DFT results

Q: What does PBEsol on HSE06 geometries give for Nb on the Hf site neighboring Si on the Hf site in baddeleyite-type hafnium(IV) oxide (charge -1, spin 1, about C1 symmetry, nucleus: Hf with 7 O at 2.04 to 2.26 Å, 3.57 Å from the atom with the most spin) (remark: hardly checked against measurements for such a metal; the isotropic part lacks core polarization)?
A: The ¹⁷⁷Hf isotropic hyperfine parameter a_iso is 6.69 MHz and the dipolar ¹⁷⁷Hf hyperfine coupling constant T (A∥ = a_iso + 2T) is -0.20 MHz.